At the r2SCAN+D3(BJ) level, CdS4Zn3 in P-43m shows a bulk modulus K of 76 GPa.